DFT results

With DFT (r2SCAN), we obtain for (Zn, Ti)-codoped w-Al0.75Sc0.25N with Zn on 8.33% and Ti on 8.33% of cation sites (no applied stress, one SQS realization with cell contents Al28Sc12Ti4Zn4N48) a longitudinal acoustic velocity along c (open circuit) of 8.53 km s⁻¹.
Calculations on the point defect Ru_Ti in tetragonal perovskite BaTiO3 with r2SCAN with HSE06 band edges (remark: the perfect host is probably unstable at 0 K; less sure for a partly filled d or f shell; a charge may not be stable; the host's gap is unsure) yield a donor level (+/0) above Ev of 2.07 eV, a donor level (+/0) below Ec of 1.23 eV, an acceptor level (0/-) above Ev of 2.23 eV, an acceptor level (0/-) below Ec of 1.08 eV, a double acceptor level (-/2-) above Ev of 2.39 eV and a double acceptor level (-/2-) below Ec of 0.92 eV.
Calculations on monoclinic (P21/c) HfO2 (clamped to the polar phase's (011) plane at +1% biaxial strain, in its own lowest orientation) with r2SCAN+rVV10 yield an average transverse effective charge Z*T of Hf of 5.16 e and an average transverse effective charge Z*T of O of -2.58 e.
With r2SCAN+rVV10, we obtain for SiCl4 adsorbed on diamond(111), with one H on each top C atom (coverage 1.14 per nm², intact) a deformation energy of the surface of 0.00 eV, a distortion energy of the adsorbate, E_dist,ads of 0.00 eV, an interaction energy (E_int) of the distorted fragments, adsorbate and surface of -0.35 eV, a nonlocal correlation contribution to the adsorption energy (dispersion) of -0.29 eV, a change in zero-point vibrational energy on adsorption of 0.01 eV and a largest harmonic wavenumber of the adsorbed species of 618 1/cm.
With rev-vdW-DF2, we obtain for the ring-to-chain isomerization of adsorbed C6 on Al-terminated Al3Ta(110) (chain-C6: a chain of bare carbon atoms, ring-C6: a ring of bare carbon atoms) (remark: this method missed its lab check; the surface itself rearranges) an activation barrier relative to the adsorbed reactant of 0.79 eV.
With DD-PBE0 + transition-state theory with r2SCAN prefactors, we obtain for H interstitial in amorphous InGaZnO4 (cooling rate 270 K/ps) (averaged across samples) (remark: a learned potential made the glass; the activation energy is too high, to judge by measurements) a defect diffusivity at 100 °C in charge state +1, as log10(D in cm²/s) of -19.2, a defect diffusivity at 200 °C in charge state +1, as log10(D in cm²/s) of -15.4, a defect diffusivity at 300 °C in charge state +1, as log10(D in cm²/s) of -13.0 and a defect diffusivity at 400 °C in charge state +1, as log10(D in cm²/s) of -11.3.
Calculations on the point defect Co_Si in TiSi2 in Cmcm (Si (4c), 1NN: Si, 2.51 Å) with PBEsol + defect scattering theory (remark: not checked against measurements) yield an orientationally averaged specific residual resistivity (dilute limit) of 75.8 μΩ cm per at.%.
Calculations on randomly placed H atoms on N sites in TiN in Fm-3m (2.9 per 100 lattice sites, or 6% of the N sites, atoms at rest, averaged over directions) with r2SCAN + Kubo-Greenwood on PBEsol geometries (remark: not checked against measurements) yield a ρ_res of 39.1 uOhm cm and a specific residual resistivity of the defects ρ0/c of 14 μΩ cm per % of sites.